HSE06 gives hexagonal Ti4AlN2S (#187) a volume of 12.4 Å³/atom.
HSE06 gives tetragonal V-Pt-Zn compound V2Pt3Zn (#123) (-1.5% axial strain in the [001] direction) a volume of 13.9 Å³/atom.
r2SCAN predicts that InFeF6 (P-1) (-1.5% uniaxial strain along [11-20]) has a volume of 13.4 Å³/atom.
PET-OMAD-S (machine-learned potential) gives TaTiSi4 (C2/m) a volume of 14.1 Å³/atom.
optB88-vdW gives rhombohedral Ti2ZnN (titanium zinc nitride) (#166) a volume of 13.1 Å³/atom.
SOGGA predicts that rhombohedral YInSe2 (yttrium indium selenide) (#166) has a volume of 26.7 Å³/atom.
r2SCAN+SOC predicts that hexagonal Mg-In compound Mg3In (#194) has a volume of 22.2 Å³/atom.
PBEsol predicts that tetragonal LuNi2Si2 (lutetium nickel silicide) (#139) has a volume of 14.1 Å³/atom.